SrVO3Cl (space group Pnma)
functional: r2SCAN
energy separation between the two highest valence bands: 0.00 eV

C4H9ClN2 (space group C2/c)
functional: r²SCAN+rVV10
energy separation between the two highest valence bands: 0.00 eV

CsYGeS3 (space group P2_1/m)
functional: r²SCAN+rVV10
energy separation between the two highest valence bands: 0.71 eV

CoPS (space group Pca21)
functional: r2SCAN
energy separation between the two highest valence bands: 0.07 eV